At the GW (G0W0 from HSE06) level, Cl (Cmce) (at 3 GPa) shows a calculated minimum direct band gap of 6.137 eV. At the HSEsol level, Cs₃RbK₂Sb₂ (P3m1) shows a calculated minimum direct band gap of 0.797 eV. According to PBE0, In₃GaPAs₃ (P3m1) (-1.5% biaxial strain in the (0001) plane) has a calculated minimum direct band gap of 1.275 eV. At the r2SCANh level, MgSnPSb (I2₁2₁2₁) (on the lattice of MgSnPAs) shows a calculated minimum direct band gap of 1.339 eV. According to DD-RSH-CAM, Li₃SbO₄ (C2/m) has a calculated minimum direct band gap of 6.138 eV. According to DFT (PBEsol), Cu4Cl2IBr (I-4) has a calculated minimum direct band gap of 0.650 eV. According to evGW0@PBEsol, Rb₂CdGeTe₄ (I4̄2m) (on the lattice of Cs2CdGeTe4) has a calculated minimum direct band gap of 2.352 eV. According to r2SCAN meta-GGA, CdZnO₂ (P3m1) has a calculated minimum direct band gap of 0.257 eV. According to r2SCAN+D3(BJ), AuPO₂ (Pm) has a calculated minimum direct band gap of 1.444 eV. According to DFT (PBEsol), Cs₂SeS₂ (Cmc2₁) (-3% uniaxial strain along [001], other dimensions held) has a calculated minimum direct band gap of 1.111 eV. According to HSE06 hybrid DFT, Ba₂PbUO₆ (Fm3̄m) has a calculated minimum direct band gap of 2.723 eV and a harmonic mean of the directional hole effective masses of 1.541 m₀. At the HSE06 hybrid DFT level, Ge₆Se₅Te (C2/m) (+1% uniaxial strain along [010]) shows a calculated minimum direct band gap of 0.332 eV.